Simulation summary

compound & space group & system & functional & remark & result \\
\hline
4H-SiC & P6₃mc, #186 & vacancy on the C sublattice paired with an As atom occupying a Si lattice site, ground-state structure at each charge state q & HSE06 & not checked against measurements & minimum principal component of the elastic dipole tensor, charge state -1, Fermi level at the valence band maximum (positive for expansion) -16.4 eV; intermediate principal value of the elastic dipole tensor (positive = expansive) for charge state -1, Fermi level at the VBM 7.7 eV; elastic dipole tensor, max. principal value (q = -1, E_F at VBM, > 0 for expansion) 13.1 eV \\
wurtzite GaN & P6₃mc, #186 & Ru atom occupying a Ga lattice site, ground-state structure at each charge state q & r2SCAN & not checked against measurements & minimum principal component of the elastic dipole tensor, charge state +1, Fermi level at the valence band maximum (positive for expansion) 1.0 eV; intermediate principal value of the elastic dipole tensor (positive = expansive) for charge state +1, Fermi level at the VBM 5.3 eV; elastic dipole tensor, max. principal value (q = +1, E_F at VBM, > 0 for expansion) 5.3 eV \\